## trigonal Cu2 Ni1 (P-3m1, trigonal)
HSE06 results
density of states within about 0.2 eV of the Fermi level: 0.403 states/eV per atom
mean Fermi velocity: 7.027 10⁵ m/s

## trigonal C1 N3 Zr4 (P-3m1, trigonal)
PBEsol results
density of states within about 0.2 eV of the Fermi level: 0.273 states/eV per atom

## Ag4 Au3, (001) surface slab, about 12 Å thick, with palladium in place of the outermost silver
PBEsol results
density of states within about 0.2 eV of the Fermi level: 0.344 states/eV per atom

## trigonal Pd2 Pt7 (0001) (P-31m, trigonal), 20.3 Å thick layer
HSE06 results
density of states within about 0.2 eV of the Fermi level: 1.308 states/eV per atom

## PtPd4Bi (C2/m)
r2SCAN results
density of states within about 0.2 eV of the Fermi level: 0.582 states/eV per atom

## tetragonal Ga3 Rh1 Sr1 (1 0 0) (I4mm, tetragonal), 6.5 Å thick layer
r2SCAN+SOC results
density of states within about 0.2 eV of the Fermi level: 0.630 states/eV per atom

## tetragonal La2 Mg1 Y1 (1 0 0) (I-4m2, tetragonal), 4.9 Å thick layer
HSE06 results
density of states within about 0.2 eV of the Fermi level: 1.045 states/eV per atom

## tetragonal Ag1 Al2 Cu2 (1 0 1) (P4/mbm, tetragonal), 10.3 Å thick layer
r2SCAN results
density of states within about 0.2 eV of the Fermi level: 0.309 states/eV per atom

## hexagonal Ag2 Ba1 (P6/mmm, hexagonal)
PBEsol results
density of states within about 0.2 eV of the Fermi level: 0.406 states/eV per atom
mean Fermi velocity: 5.727 10⁵ m/s
shear modulus (Hill average): 16.57 GPa
Young's modulus (Hill average): 43.49 GPa
elastic constant C11: 75.25 GPa
elastic constant C12: 43.68 GPa

## monoclinic Ni2 Sc2 Zr3 (0 0 1) (C2/m, monoclinic), 15.0 Å thick layer
PBEsol results
density of states within about 0.2 eV of the Fermi level: 1.027 states/eV per atom

## tetragonal Cr1 Ni4 (1 1 0) (I4/m, tetragonal), 11.7 Å thick layer
HLE17 results
density of states within about 0.2 eV of the Fermi level: 1.403 states/eV per atom

## TaW3 (Immm), (010) surface, 4.5 Å film
rMS-RPBEl results
density of states within about 0.2 eV of the Fermi level: 1.172 states/eV per atom

## Ba2AgO4 (I4/mmm), (001) surface, 19.3 Å film
r2SCAN+rVV10 results
density of states within about 0.2 eV of the Fermi level: 0.153 states/eV per atom

## CaNi2Ga (P63/mmc), (10-10) surface, 10.6 Å film
HISS results
remark: doubtful
density of states within about 0.2 eV of the Fermi level: 0.572 states/eV per atom

## rhombohedral Cu2 Ni1 Pd1 (10-10) (R-3m, rhombohedral), 4.5 Å thick layer
WC results
density of states within about 0.2 eV of the Fermi level: 0.984 states/eV per atom
spin polarisation near the Fermi level: -51.60 %
largest spin moment on one atom: 0.668 μB

## tetragonal Ni4 Pd1 Pt3 (1 1 0) (P4mm, tetragonal), 9.5 Å thick layer
r2SCAN results
density of states within about 0.2 eV of the Fermi level: 0.904 states/eV per atom
spin polarisation near the Fermi level: -60.10 %
largest spin moment on one atom: 1.157 μB

## InB2P2As (P3m1)
LDA results
density of states within about 0.2 eV of the Fermi level: 0.171 states/eV per atom

## tetragonal Al2 La1 Y1 (1 1 0) (P4/mmm, tetragonal), 15.5 Å thick layer
vdW-DF3-opt1 results
density of states within about 0.2 eV of the Fermi level: 0.556 states/eV per atom

## hexagonal Cu3 Sn1 (0001) (P63/mmc, hexagonal), 8.5 Å thick layer
LDA results
density of states within about 0.2 eV of the Fermi level: 0.276 states/eV per atom

## Y3Cu2In3 (P-62m), (10-10) surface, 6.5 Å film
LDA results
remark: doubtful
density of states within about 0.2 eV of the Fermi level: 1.083 states/eV per atom

## Pt2CuIn (I4/mmm)
LDA results
density of states within about 0.2 eV of the Fermi level: 0.281 states/eV per atom
mean Fermi velocity: 9.439 10⁵ m/s

## rhombohedral Au4 In1 Mg1 Sc2 (R-3m, rhombohedral)
r2SCAN results
density of states within about 0.2 eV of the Fermi level: 0.444 states/eV per atom

## tetragonal Co2 Cu1 Zr2 (1 0 0) (P4/mbm, tetragonal), 13.2 Å thick layer
r2SCAN+rVV10 results
density of states within about 0.2 eV of the Fermi level: 1.016 states/eV per atom

## tetragonal Cu1 Rh3 Sc4 (1 1 0) (P4/mmm, tetragonal), 9.0 Å thick layer
HSE06 results
density of states within about 0.2 eV of the Fermi level: 0.541 states/eV per atom

## monoclinic Ru1 Si2 Ta2 (1 0 0) (C2/m, monoclinic), 8.6 Å thick layer
r2SCAN+rVV10 results
density of states within about 0.2 eV of the Fermi level: 0.697 states/eV per atom

## Pd4 Si4 Sr1, (100) surface slab, ~8 Å thick, indexed on the ordered crystal's axes
r2SCAN results
density of states within about 0.2 eV of the Fermi level: 0.255 states/eV per atom

## VRuNiGa (I-4m2)
r2SCAN results
density of states within about 0.2 eV of the Fermi level: 0.574 states/eV per atom
mean Fermi velocity: 1.729 10⁵ m/s

## hexagonal In1 La1 Ru1 (P-62m, hexagonal)
PBEsol results
density of states within about 0.2 eV of the Fermi level: 0.711 states/eV per atom

## L10 FeNi (1 1 0), 3.5 Å thick layer
PBEsol results
density of states within about 0.2 eV of the Fermi level: 0.995 states/eV per atom
spin polarisation near the Fermi level: -64.94 %
largest spin moment on one atom: 2.835 μB

## C14 Laves phase CaCd2 (10-10), 5.1 Å thick layer
v2-sregTM results
remark: doubtful
density of states within about 0.2 eV of the Fermi level: 0.747 states/eV per atom

## tetragonal Au1 Ca2 Mg1 (1 1 0) (P4/mmm, tetragonal), 10.2 Å thick layer
r2SCAN results
remark: doubtful
density of states within about 0.2 eV of the Fermi level: 0.804 states/eV per atom

## Pd1 Te4 Y5, (110) surface slab, ~13 Å thick, indexed on the ordered crystal's axes
HSE06 results
density of states within about 0.2 eV of the Fermi level: 0.641 states/eV per atom